First-principles data

Formula & Functional & Remark & Result \\
\hline
AlN (10-10) [P6_3mc]/K2PtS2 (011) [Immm] stack & r²SCAN+rVV10 with HSE06 band edges & - & valence band discontinuity ΔE_v (positive if higher in AlN) -1.17 eV; conduction band discontinuity ΔE_c (positive if higher in AlN) 2.07 eV \\
ZnSe (110) [F-43m]/SrTe (100) [Fm-3m] stack & r²SCAN+rVV10 with HSE06 band edges & - & valence band discontinuity ΔE_v (positive if higher in ZnSe) -0.658 eV; conduction band discontinuity ΔE_c (positive if higher in ZnSe) -0.514 eV \\
K3P (0001) [P6_3/mmc]/GdScO3 (110) [Pnma] stack & r²SCAN+rVV10 with HSE06 band edges & 4f levels left out & valence band discontinuity ΔE_v (positive if higher in K3P) 3.82 eV; conduction band discontinuity ΔE_c (positive if higher in K3P) -1.59 eV \\
BaNb2O6 (021) [C222_1]/GaAs (100) [F-43m] stack & r²SCAN+rVV10 with HSE06 band edges & - & valence band discontinuity ΔE_v (positive if higher in BaNb2O6) -4.31 eV; conduction band discontinuity ΔE_c (positive if higher in BaNb2O6) -1.28 eV \\